First-principles data

With r2SCAN, we obtain for GaN (space group F-43m, #216) ([100] tensile deformation with full transverse and shear relaxation) a lowest phonon frequency (over a small supercell's wavevectors without the translations, negative if imaginary, at 25% tensile strain) of 3.16 THz and a lowest phonon frequency (over a small supercell's wavevectors without the translations, negative if imaginary, at 32.5% tensile strain) of 2.16 THz. Calculations on the etch step CH3Cl(g) → CH3 (on 1 Ir) + Cl (on 3 Ir) (CH3Cl breaking its C-Cl bond) on bare Ir(111) (1.02 nm² cell) with r2SCAN+rVV10 yield a Cl-C distance at the transition state (a bond that the reaction breaks) of 2.38 Å and a lower bound on the transition state's imaginary frequency of 550 cm-1. Calculations on an N atom (bonded to 4 Ga at 1.94 to 1.96 Å; 3.2 Å from the defect's centre; 4.2 Å into the GaN from the interface at the Ga face (0001) of GaN) at an N vacancy (charge 0; spin moment 1 μB; 4.2 Å into the GaN from the interface at the Ga face (0001) of GaN) in a stack of epitaxial Al0.25Ga0.75N constrained to the in-plane lattice of its GaN(0001) substrate with PBEsol ΔSCF on HSE06 geometries (remark: atoms' shifts narrowly missed their lab check; one small model of the interface; the alloy is an ordered stand-in) yield an initial-state part of the N 1s shift (relative to the same atom without the defect) of 0.03 eV and a final-state (screening) part of the N 1s shift (relative to the same atom without the defect) of -0.16 eV. Calculations on the etch step (*Si)SiF3 + F2(g) → *SiF + SiF4(g) (F2 breaking the last Si-Si back bond; once the site has reacted with 2 F2) on (110) surface of silicon with every outermost atom terminated by a single fluorine atom (1.25 nm² surface cell) with r2SCAN+rVV10 (remark: its k-points omit Γ, so the gap may be too wide) yield a calculated gap of the thin slab with its surface states (before the step) of 2.02 eV. Calculations on 3C-SiC (F-43m) with Ti on 3.12% of the C sites (1.5×10²¹ cm⁻³) (periodic array of neutral dopants, at the undoped r2SCAN lattice, site symmetry 3m, no spin-orbit coupling) with TASK on r2SCAN geometries (remark: not checked against measurements) yield a shift on doping of the lowest level into which the valence band edge splits of -0.254 eV, a spectral weight of the lowest level into which the valence band edge splits of 76 %, a shift on doping of the second-lowest level into which the valence band edge splits of 1.048 eV and a spectral weight of the second-lowest level into which the valence band edge splits of 13 %. With rev-vdW-DF2//r2SCAN+rVV10, we obtain for the reaction O-H* + GeBr4 → O-GeBr3* + HBr (first ligand exchange) on hydroxylated monoclinic HfO2(-111), with 2.3 terminal OH and 2.3 bridging OH per nm² (1.31 nm² cell) (remark: r2SCAN+rVV10 missed its lab check on barriers; other bonds change too) an activation barrier (from an intermediate) of 0.71 eV, a transition-state energy (relative to the separated reactants) of -0.45 eV, a reverse barrier (from an intermediate) of 0.90 eV and an overall barrier (largest rise from any state to a later one, desorption included) of 1.16 eV. With r2SCAN+rVV10, we obtain for a C atom (in a molecule with no bond to the surface; bonded to 3 H and O; one of 2 alike) of intact adsorbed SiMe2(OMe)2 on α-cristobalite SiO2 (101) with silanol number αOH = 4.9 nm⁻² (single silanols) (coverage 0.61 × 10¹⁴ cm⁻²) a bond length C-H of 1.09 Å, a bond length C-O of 1.43 Å and a height above the adsorbate-free surface's top heavy atom of 1.1 Å. With rev-vdW-DF2, we obtain for CHOH(ads) on C6H6-precovered Mo(110) with a C6H6 areal density of 1.7 × 10^14 cm⁻² (surface cell area 1.75 nm²) a net Bader charge on the adsorbate of -0.85 e, a work function change on adsorption of -0.03 eV and a highest harmonic wavenumber of the adsorbate of 3437 cm-1. Calculations on Er on Zr's site in HfZrO4 (space group Cmmm) with DD-RSH-CAM yield a displacement of the Er atom from the lattice site (charge +1) of 0.11 Å. Calculations on the reaction CHNH2* → CNH2* + H* on Al/Cu-terminated η2-CuAl(001) (axes b < c < a) with optB88-vdW//rev-vdW-DF2 (remark: not checked against measurements) yield a reaction energy (each species adsorbed separately) of 0.91 eV. Calculations on a monovacancy next to interstitial F in diamond-cubic Ge (at the measured lattice, charge +1, Cs symmetry, atom: the defect's F, with 1 Ge as neighbours) with r2SCAN (remark: a nearby empty level may soften the modes too much; the cell may be too small; may depend on the cell's size and k-points) yield an on-site force constant (stiffest axis, with all other atoms held) of 13.2 eV/Å², an on-site force constant (middle axis, with all other atoms held) of 1.13 eV/Å² and an on-site force constant (softest axis, with all other atoms held) of 0.86 eV/Å². Calculations on interstitial Pd in tetragonal TiBaO3 (space group P4mm, #99) (optimal growth conditions for doping, Pd at 0 eV on a chemical-potential scale where the pure element is 0) with r2SCAN with HSE06 band edges (remark: the perfect host is probably unstable at 0 K; a lower state may be missing; not checked against measurements) yield a formation energy with Fermi level at valence band top (charge +3) of -0.77 eV, a formation energy with Fermi level at valence band top (charge +2) of -0.35 eV and a formation energy with Fermi level in mid gap of 2.95 eV. With r2SCAN + T-matrix and Boltzmann transport, we obtain for Na incorporated on the Al sublattice in zincblende AlSb (-2 charge state, excluding phonon scattering by free carriers) (remark: this method missed its lab check on dopants that give free carriers; the defect's scattering is probably a little low) a lattice thermal conductivity at 300 K (1e17 defects/cm³) of 62.3 W/(m K), a lattice thermal conductivity at 300 K (1e18 defects/cm³) of 58.7 W/(m K), a lattice thermal conductivity at 300 K (1e19 defects/cm³) of 42.6 W/(m K), a lattice thermal conductivity at 300 K (1e20 defects/cm³) of 17.0 W/(m K) and a lattice thermal conductivity at 300 K (1e21 defects/cm³) of 5.51 W/(m K). Calculations on one adsorbed Rh atom on an Pt(111) substrate with r2SCAN+rVV10 yield a distance to the nearest Pt atom (at the easiest hop's saddle) of 2.47 Å, a height above the clean surface's outermost atom (at the easiest hop's saddle) of 1.86 Å, a Bader charge (at the easiest hop's saddle) of 0.31 e and a magnitude of its Hirshfeld spin moment (at the easiest hop's saddle) of 1.48 μB. With r2SCAN+rVV10//rev-vdW-DF2, we obtain for the reaction SiH3CH3* → SiH2CH3* + H* on Si-terminated tetragonal MoSi2(112) precovered with 4.0 N(CH3)2 per nm² (1.24 nm² cell) (remark: not checked against measurements) a reaction energy (each species adsorbed separately) of -0.42 eV. With PBEsol, we obtain for an isolated Cu adatom on Ru(0001) covered with 0.25 ML of N (remark: the added element's arrangement is assumed) a distance to the nearest N atom (at its lowest site) of 1.93 Å and a Bader charge (at its lowest site) of 0.35 e. Calculations on Si adlayer on the Rh(100) surface (surface cell area 1.16 nm²) with rev-vdW-DF2 yield a mean formation energy per adsorbate (0.9 per nm², against SiH4(g) and H2(g)) of -2.27 eV, a mean formation energy per adsorbate (2.6 per nm², against SiH4(g) and H2(g)) of -2.26 eV, a mean formation energy per adsorbate (5.2 per nm², against SiH4(g) and H2(g)) of -2.19 eV, a mean formation energy per adsorbate (7.7 per nm², against SiH4(g) and H2(g)) of -1.98 eV, a mean formation energy per adsorbate (13.8 per nm², against SiH4(g) and H2(g)) of -1.35 eV and a mean formation energy per adsorbate (17.2 per nm², against SiH4(g) and H2(g)) of -1.14 eV. With r2SCAN, we obtain for Ga incorporated on the Ta sublattice in Ta4N3 (space group I4/mmm, #139) (defect rock-salt structure with ordered vacancies, lowest of the crystallographically distinct sites) (remark: not checked against measurements; the ideal crystal is unstable in this method) a solution energy (against bulk Ga and bulk Ta) of 2.22 eV. With r2SCAN, we obtain for hydrogen interstitial (H_i) in amorphous In-Sb oxide with In:Sb = 5:1 (In–H configuration (1.86 Å), 2.64 Å between H and the closest O, charge state q = -1) (remark: a learned potential made the glass; this method's wavenumbers just missed their lab check) a highest harmonic wavenumber of H of 1285 cm-1 and a Bader charge of H of -0.47 e. With r2SCAN+rVV10 with HSE06 band edges, we obtain for Fe on Mo's site in 2H-MoSe2 (space group P63/mmc) (in the growth that favours it most, with chemical potentials relative to the elements of -0.64 eV for Fe and -1.89 eV for Mo) (remark: not checked against measurements) a formation energy with Fermi level in mid gap of 1.69 eV. With r2SCAN ΔSCF on r2SCAN+rVV10 geometries, we obtain for a Hf atom (bonded to 4 Cl, and to O and F of the surface) of intact adsorbed HfCl4 on fluorinated hexagonal (wurtzite) ZnO(10-10) with a surface F density of 11.9 nm⁻² (coverage 0.75 × 10¹⁴ cm⁻²) (remark: not checked against measurements; the surface is metastable, as it has a lower form; at best metastable, as a reacted form is lower; a bond of the surface opens; less sure for a transition metal in a compound) a core-level Hf 4f7/2 binding-energy shift (relative to Hf bonded to 4 Cl in gaseous HfCl4) of -0.21 eV, an initial-state part of the Hf 4f7/2 shift (relative to Hf bonded to 4 Cl in gaseous HfCl4) of 0.98 eV and a final-state (screening) part of the Hf 4f7/2 shift (relative to Hf bonded to 4 Cl in gaseous HfCl4) of -1.19 eV. Calculations on a Se vacancy near the interface of amorphous Al2O3 on monolayer WSe2 (1.6 Å into the monolayer WSe2 from interface 1) with r2SCAN+rVV10 (remark: one site in one model; includes a wider rearrangement of the stack; the same calculation in HSE06 missed its lab check) yield a transition level above valence band of monolayer WSe2 (0/-1) of 1.07 eV. With r2SCAN, we obtain for an O atom (bonded to 1 In and 3 Ga; to 1 In and 2 Ga without the defect; 3.20 Å from the defect) at an O vacancy holding two H (charge +2; as one H on metal and a hydroxyl; the missing O was bonded to 2 Ga and 1 Zn; nearest metals Ga at 1.8 Å, Ga at 1.9 Å, Zn at 2.6 Å, Ga at 2.9 Å and Ga at 3.7 Å) in amorphous In-Ga-Zn oxide (In:Ga:Zn = 1:4:1) (remark: such values missed their lab check; a learned potential made the glass) a quadrupole coupling C_Q of ¹⁷O of 3.27 MHz and a field-gradient asymmetry η of 0.70. Calculations on a Zn atom (bonded to 4 O; 3.37 Å from the defect) at interstitial H (charge -1; as a hydroxyl; nearest metals Ga at 2.4 Å, Ga at 2.5 Å, In at 2.6 Å, In at 2.9 Å and Ga at 3.3 Å) in amorphous multicomponent oxide with In, Ga and Zn cations in a mole ratio of 3:2:1 with LAK on r2SCAN geometries (remark: such values missed their lab check; a learned potential made the glass; metals trap two of the electrons, and in HSE06 such forms are almost never as stable as charge +1) yield a quadrupole coupling C_Q of ⁶⁷Zn of 29.6 MHz. Calculations on an H atom (neighbours In at 1.76 Å (which has 4 O), Zn at 1.99 Å (4 O); nearest O at 2.48 and 2.52 Å; H at 2.17 Å) at an O vacancy holding two H (charge 0; as two H on metals; the missing O was bonded to 3 In and 1 Zn; nearest metals In at 2.0 Å, Zn at 2.3 Å, In at 2.5 Å, In at 2.5 Å and Zn at 2.6 Å) in amorphous multicomponent oxide with In, Ga and Zn cations in a mole ratio of 2:1:3 with r2SCAN (remark: such values missed their lab check, which had only other elements; a learned potential made the glass) yield a quadrupole coupling C_Q of ²H of 0.062 MHz and a field-gradient asymmetry η of 0.07. Calculations on the band of the antisymmetric C-H stretch of CH3 bonded to N (the highest in wavenumber of 3 such; one mode per cell) at the reacting site after the step Hf(NMe2)4 → Hf(NMe2)3* + NMe2* on bare AlN(10-10) (0.9 nm² cell) with r2SCAN+rVV10 (remark: the product may have lower forms) yield a mean length of the stretching bonds of 1.092 Å and a Cartesian force constant between the bond's two atoms (along the bond) of 30.0 eV/Å². Calculations on interstitial H close to the interface of HfO2 on the In-terminated (001) surface of InAs (6.2 Å into the InAs from interface 1, the upper cation-terminated (001) face of InAs against HfO2, bonded to 1 As at charge +1, bonded to 1 In at charge -1) with TASK (remark: one site in one model; a metastable level in HSE06; its depth differs with its charge; the same calculation in HSE06 missed its lab check) yield a transition level above valence band of InAs (0/-1) of 0.37 eV. Calculations on Cd on In's site at the In core of the 90° Shockley partial in InP (space group F-43m) (Burgers vector 1/6⟨112⟩, line along ⟨110⟩, glide plane (111), core structure: glide set, with the double-period reconstruction, one defect per 16.7 Å of line) with r2SCAN (remark: this method missed its lab check in Si; includes the potential of a charged line, which depends on the cell) yield a binding energy to the dislocation (positive if they attract, Fermi level 64% of the way up the gap, charge +1 at the core and -1 in the bulk) of 0.52 eV and a binding energy to the dislocation (positive if they attract, charge -1) of 0.00 eV. Calculations on an O atom (of a hydroxyl; neighbours Zn at 2.04 Å (which has 4 O), In at 2.25 Å (6 O), In at 2.37 Å (6 O); H at 0.969 Å; 0.97 Å from the defect) at interstitial H (charge +1; as a hydroxyl; nearest metals Zn at 2.3 Å, Zn at 2.3 Å, In at 2.5 Å, In at 2.6 Å and In at 2.7 Å) in indium zinc oxide (amorphous, 5 In per 1 Zn) with r2SCAN with a full core hole (remark: such values missed their lab check; a learned potential made the glass) yield a shift of the onset of the O K-edge absorption (relative to the same atom without the defect) of 1.81 eV and a shift of the centroid of the O K-edge absorption (relative to the same atom without the defect) of 0.88 eV. With DD-r2SCAN, we obtain for Fe on Zr's site in monoclinic ZrO2 (space group P21/c) (net spin 4 μB at charge 0 and 5 μB at charge -1) (remark: the spin is unsure; the host also self-traps holes; such values missed their lab check) a vertical emission energy if radiative (hole capture at charge -1) of 0.12 eV and a vertical photoionization energy (hole release from charge 0) of 2.18 eV. Calculations on Cd on Sn's site in rutile SnO2 (space group P42/mnm) (net spin 1 μB at charge -1 and 0 μB at charge -2) with DD-r2SCAN (remark: such values missed their lab check) yield a relaxation energy (charge -1, from the geometry of charge -2) of 0.64 eV, a Huang Rhys factor (charge -1, from the geometry of charge -2) of 13, an effective phonon energy (charge -1, along the -1/-2 configuration coordinate) of 40 meV, a relaxation energy (charge -2, from the geometry of charge -1) of 0.69 eV, a Huang Rhys factor (charge -2, from the geometry of charge -1) of 13 and an effective phonon energy (charge -2, along the -1/-2 configuration coordinate) of 43 meV. Calculations on a shorted capacitor of wurtzite Al0.67Sc0.33N (0001) on Mo(110) and under Ru(0001) (8 cation planes thick, ordered alloy with zigzag chains of the rarer cation, bcc Mo and hcp Ru strained to fit the film, abrupt single-domain model, polarized toward the top interface) with r2SCAN+rVV10 (remark: the same calculation in HSE06 missed its lab check) yield an electron barrier (interface that the polarization points away from) of 1.07 eV, an electron barrier (interface that the polarization points toward) of 1.60 eV, a hole barrier (interface that the polarization points away from) of 2.28 eV and a hole barrier (interface that the polarization points toward) of 1.75 eV.